First-principles data

DFT-r2SCAN predicts that a (11-3)-oriented surface of double perovskite La2CoIrO6 (O-terminated, with 3 O beneath) has an outer atoms move out from slab middle (O) of -0.17 Å.
DFT-r2SCAN predicts that a (001)-oriented surface of orthorhombic Cu2 F6 Ga1 (space group Pnnm) (Cu-terminated, with 2 F beneath) has a surface energy of 0.52 J/m².
DFT-r2SCAN predicts that an isolated Ga solute atom in α-W (remark: it replaces W) has a heat of solution from its element of 0.72 eV, a heat of solution at saturation of 0.83 eV, a change of volume of -1.3 Å³ per solute atom and a strongest binding with a neighbouring vacancy of 0.43 eV.
DFT-r2SCAN predicts that C on N's site next to Ca on Ga's site in wurtzite GaN (space group P63mc) has a metastable transition level above valence band (+3/+2) of -0.03 eV, a metastable transition level above valence band (+2/+1) of 0.50 eV, a metastable transition level above valence band (+1/0) of -0.04 eV and a metastable transition level above valence band (0/-1) of 0.20 eV.
DFT-HSE06 predicts that a Se monovacancy in orthorhombic ordered Bi2Se1.5S1.5 (space group Pmc21) (on the 2a site, fractional coordinates 0, 0.05, 0.71) (remark: further charges may be stable) has a transition level above valence band (+2/0) of 1.42 eV and a transition level below conduction band (+2/0) of 0.26 eV.
r2SCAN with HSE06 band edges predicts that a H interstitial in tetragonal As2O5 (chemical potential limit: equilibrium with host decomposition phases) (remark: further charges may be stable) has a formation energy with Fermi level at valence band top (charge +1) of -1.77 eV.
r2SCAN with HSE06 band edges predicts that a N antisite on the Ga site in monoclinic Al2 Ga1 N3 (space group Cc) has a transition level above valence band (-1/-2) of 4.10 eV and a transition level below conduction band (-1/-2) of 0.47 eV.
r2SCAN with HSE06 band edges gives a Mg antisite on the Ge site in trigonal Ge1 Mg1 O6 Te1 (space group P-31c) a zero phonon line (electron capture at charge -1) of 2.28 eV, a relaxation energy (electron capture at charge -1) of 1.29 eV, a mean phonon energy (electron capture at charge -1) of 61 meV, a lower bound on the Huang Rhys factor (electron capture at charge -1) of 21.1, a classical barrier to nonradiative capture (electron capture at charge -1) of 0.19 eV and an emission peak if radiative (electron capture at charge -1) of 1.00 eV.